First-principles data

conversion of adsorbed Rh(CH2CHCH2)2 and adsorbed hydrogen into adsorbed Rh(CH2CHCH2) and adsorbed CH3CHCH2 on Rh(111) by r2SCAN+rVV10//rev-vdW-DF2 (remark: the same calculation in rev-vdW-DF2 missed its lab check; the saddle is only one stage's, and another may be higher; DFT didn't follow the whole path; the slab's lower magnetic state isn't used) → reaction barrier referenced to the separately adsorbed reactants 0.99 eV